We ran diffusion Monte Carlo on cohesion (with LDA's fixed nodes, against r2SCAN+rVV10) on cubic antiperovskite Mg3SbN and found that its cohesive energy correction ΔE_coh from diffusion quantum Monte Carlo is -0.28 eV per atom. When monoclinic Sn3BaS4(100) surface in No. 11 is calculated with r2SCAN+rVV10, the IP is 5.1 eV. When tetragonal Ca2Sr2As2O in No. 139 is calculated with r2SCAN+rVV10, the ΔEf is -2.0 eV per atom. When triclinic Rb2Sb4S7 in No. 2 is calculated with r2SCAN+rVV10, the shear modulus is 7 GPa and the Young's modulus E is 18 GPa.